Simulation summary

With PBEsol at r2SCAN's lattice, we obtain for Ge on Zr's site next to interstitial O in monoclinic ZrO2 (space group P21/c) (charge 0, at a 4-fold site of O, C1 symmetry) (remark: the structure may be metastable in r2SCAN) an O–O bond length at the defect of 1.428 angstrom.
With RPBE at r2SCAN's lattice, we obtain for the Oᵢ–Oᵢ complex in HfZrO₄ (space group Pc) (polar o-phase, alternating Hf/Zr (001) layers, q = +2, 3-coordinate O site, defect point group C1) (remark: the structure may be metastable in r2SCAN) a bond length O-O (the 3rd shortest at the defect, 96-site cell, one k-point) of 1.495 Å, a d(O–O), 2nd shortest at the defect, 96-site supercell with one k-point of 1.476 angstrom and a smallest bond distance r(O–O) at the defect (single-k-point sampling, 96-site cell) of 1.468 angstrom.
With r2SCAN+rVV10, we obtain for an O atom (in O2; bonded to O) of reacted O3 (split into H2NO (with NH2 from the slab, with no bond to the surface) and O2 (on Ga)) on GaN(10-10), with one NH2 on each top Ga and one H on each top N (coverage 1.01 per nm²) (remark: other products may be lower) an O-O bond distance of 1.38 angstrom and a height h above the top non-H atom of the adsorbate-free slab of 0.7 angstrom.